At the ωB97X-D3(BJ) level, the product complex of the gas-phase ligand exchange NbI5 + Al(C2H5)3 → Nb(C2H5)I4 + Al(C2H5)2I (singlet) shows a r_Nb–I (bond cleaved in the reaction) of 2.93 Å, a niobium-iodine bond order from Mayer analysis for the bond that the reaction breaks of 0.71, a r_Al–C (bond cleaved in the reaction) of 3.93 Å, an aluminum-carbon bond order from Mayer analysis for the bond that the reaction breaks of 0.00, a d(Nb–C) for the bond formed by the reaction of 2.18 Å and a MBO of the Nb–C bond that forms in the reaction of 1.04.